PBEsol gives Ta7Nb7V7C12P2 in P1 (two dopants in close proximity) a density of electronic states g(E) within roughly 0.4 eV on either side of the Fermi level of 0.463 states/eV per atom.
BEEF-vdW gives a Sn atom occupying an Al lattice site (site 2 of 3) in La2Au3AgAl4 in C222 (1 out of 12) a density of electronic states g(E) within roughly 0.4 eV on either side of the Fermi level of 0.543 states/eV per atom.
r²SCAN predicts that a Zr atom occupying a Hf lattice site in HfTiMoSi6 in P2 (1 out of 4) has a density of electronic states g(E) within roughly 0.4 eV on either side of the Fermi level of 0.271 states/eV per atom.
PBEsol predicts that a Br atom occupying a Te lattice site in NiAs-type palladium monotelluride (1 out of 24) (remark: doubtful) has a density of electronic states g(E) within roughly 0.4 eV on either side of the Fermi level of 0.447 states/eV per atom.